Computed values

| formula | system | functional | remark | result |
|---|---|---|---|---|
| neutral Mg atom interacting with a neutral Ru atom in vacuum | for the lowest state found, signed by the polarity of the ruthenium end | scalar-relativistic r²SCAN | - | dipole at 0.5 Å internuclear separation 3.60 D; dipole at 0.6 Å internuclear separation 3.50 D; dipole at 0.7 Å internuclear separation 1.37 D; dipole at 0.8 Å internuclear separation 0.66 D; dipole at 0.9 Å internuclear separation -1.18 D; dipole at 1 Å internuclear separation -1.00 D |
| neutral Cr atom interacting with a neutral Sn atom in vacuum | for the lowest state found, signed by the polarity of the tin end | scalar-relativistic r²SCAN | - | dipole at 0.7 Å internuclear separation -2.27 D; dipole at 0.8 Å internuclear separation -2.43 D; dipole at 0.9 Å internuclear separation -3.20 D; dipole at 1 Å internuclear separation -4.45 D; dipole at 1.1 Å internuclear separation -4.26 D; dipole at 1.2 Å internuclear separation -1.91 D |
| gaseous W(C2H4)(CO)5 | - | PBE0-D3(BJ) | - | molecular dipole 2.72 D; HOMO level -6.60 eV; computed E_gap (HOMO-LUMO) 4.92 eV; vibrational zero-point energy 252.7 kJ/mol; S°_298 503 J/(mol K); strongest IR band position (harmonic) 2077 cm-1 |
| gaseous La(dmae)3 | dmae: 2-dimethylaminoethoxo | PBE0-D3(BJ) | - | molecular dipole 2.86 D; HOMO level -6.05 eV; computed E_gap (HOMO-LUMO) 5.70 eV; vibrational zero-point energy 1131.5 kJ/mol; S°_298 700 J/(mol K); strongest IR band position (harmonic) 1159 cm-1 |
| an isolated pair of neutral Li and Ti atoms | lowest electronic state found, positive if the Ti end is positive | scalar-relativistic r²SCAN | - | dipole at 0.07 Å internuclear separation 1.28 D; dipole at 0.1 Å internuclear separation 1.44 D; dipole at 0.125 Å internuclear separation 1.39 D; dipole at 0.15 Å internuclear separation 0.64 D; dipole at 0.2 Å internuclear separation 0.38 D; dipole at 0.25 Å internuclear separation 0.28 D |
| neutral Te atom interacting with a neutral Tl atom in vacuum | for the lowest state found, signed by the polarity of the thallium end | scalar-relativistic r²SCAN | - | dipole at 0.9 Å internuclear separation -0.35 D; dipole at 1 Å internuclear separation -0.71 D; dipole at 1.1 Å internuclear separation -1.00 D; dipole at 1.2 Å internuclear separation -0.89 D; dipole at 1.3 Å internuclear separation -0.62 D; dipole at 1.4 Å internuclear separation -0.34 D |
| gaseous TaCl3(NH2)2 | - | PBE0-D3(BJ) | - | molecular dipole 2.58 D; HOMO level -8.11 eV; computed E_gap (HOMO-LUMO) 5.13 eV; vibrational zero-point energy 144.5 kJ/mol; S°_298 412 J/(mol K); strongest IR band position (harmonic) 514 cm-1 |
| neutral Mg atom interacting with a neutral Ag atom in vacuum | for the lowest state found, signed by the polarity of the silver end | scalar-relativistic r²SCAN | - | dipole at 1.1 Å internuclear separation 0.00 D; dipole at 1.2 Å internuclear separation -0.51 D; dipole at 1.3 Å internuclear separation -0.54 D; dipole at 1.4 Å internuclear separation -0.51 D; dipole at 1.5 Å internuclear separation -0.49 D; dipole at 1.6 Å internuclear separation -0.48 D |
| gaseous Mn(MeCp)(CO)2 | name: dicarbonyl(methylcyclopentadienyl)manganese | ωB97M-V without VV10//ωB97X-D3(BJ) | a ground state's spin is unsure | μ_tot 1.79 D |
| gaseous Ir(EtCp)(cod) | cod: 1,5-cyclooctadiene | PBE0-D3(BJ) | - | molecular dipole 1.25 D; HOMO level -5.56 eV; computed E_gap (HOMO-LUMO) 5.35 eV; vibrational zero-point energy 851.4 kJ/mol; S°_298 506 J/(mol K); strongest IR band position (harmonic) 3008 cm-1 |
| neutral Li atom interacting with a neutral As atom in vacuum | for the lowest state found, signed by the polarity of the arsenic end | scalar-relativistic r²SCAN | - | dipole at 0.35 Å internuclear separation -0.88 D; dipole at 0.4 Å internuclear separation -1.12 D; dipole at 0.45 Å internuclear separation -1.36 D; dipole at 0.5 Å internuclear separation -1.51 D; dipole at 0.6 Å internuclear separation -1.49 D; dipole at 0.7 Å internuclear separation -1.41 D |
| gaseous Mo(C5H4tBu)2Cl2 | from the crystal with space group P21 | rev-vdW-DF2 | - | total dipole moment μ_tot 6.40 D; harmonic frequency of the softest vibrational mode 25 cm-1; average Mo-Cl bond distance 2.457 Å; average Mo-C bond distance 2.331 Å |
| gaseous VHCl3 | - | PBE0-D3(BJ) | - | molecular dipole 0.69 D; HOMO level -8.00 eV; computed E_gap (HOMO-LUMO) 3.69 eV; vibrational zero-point energy 27.1 kJ/mol; S°_298 352 J/(mol K); strongest IR band position (harmonic) 506 cm-1 |
| gaseous ZnH(OH) | - | PBE0-D3(BJ) | - | molecular dipole 1.47 D; HOMO level -8.30 eV; computed E_gap (HOMO-LUMO) 7.69 eV; vibrational zero-point energy 50.2 kJ/mol; S°_298 251 J/(mol K); strongest IR band position (harmonic) 683 cm-1 |
| gaseous Rh(CH3)(PF3)2 | - | ωB97X-D3(BJ) | - | μ_tot 2.17 D |
| gaseous MoO(OH)F2I | - | ωB97X-D3(BJ) | - | μ_tot 2.67 D |